{"compound": "zinc-blende CdTe", "system": "(V(Cd) + F(Te)) complex, charge -1, atom: Te with 3 Cd at 2.77 to 2.79 Å, 2.5 Å from the defect", "method": "PBEsol ΔSCF on r²SCAN geometries", "remark": "such values missed their lab check, which had only other elements", "EB(Te 3d) − EB(Te 3d, perfect crystal) [eV]": -0.67}